compound & space group & system & method & E$_{vac}$ − E$_F$ [eV] \\
\hline
SrAg2 & Imma & (110) surface, 6.2 Å film & PBE+D3(BJ) & 3.26 \\